Task: estimate the r²SCAN+rVV10//rev-vdW-DF2 result for CH2NH2* dissociating to CH2NH* + H* on Al/Cu-terminated θ-CuAl2(101) (remark: the same calculation in rev-vdW-DF2 missed its lab check).
Answer: reaction barrier measured from the adsorbed reactant 1.18 eV